Compound  System  Method  Remark  Energy relative to 0.875 perovskite CaTiO3 + 0.125 rutile TiO2 [meV per formula unit]
perovskite CaTiO3 with 1 Ca vacancy and 1 O vacancy in 8 formula units  lowest arrangement found, stress-free  PBEsol  not checked against measurements  260.7